HSE06 gives a (010)-oriented surface of Ba₂IrPdIn₄ in Amm2 (9.0-Å-thick slab) a work function of 3.2 eV.

PBEsol gives a (100)-oriented surface of Ca₂ZrO₄ in Pbam (14.2-Å-thick slab) an electron affinity of 3.0 eV.